Calculated properties

[r2SCAN meta-GGA] Cd2Sn2SiO8 (C2/m), at 7.5 GPa: lattice parameter a = 12.70 Å, cell parameter along the b axis = 3.086 Å, lattice constant c = 9.729 Å, mass density = 6.564 g/cc, average distance from each atom to its closest neighbor = 1.925 Å, smallest first-neighbour distance of tin = 1.948 Å